(110) surface of zinc blende (F-43m) ZnO, bare, lowest termination found / r2SCAN+rVV10 (remark: not checked against measurements) / surface energy 1.34 J/m²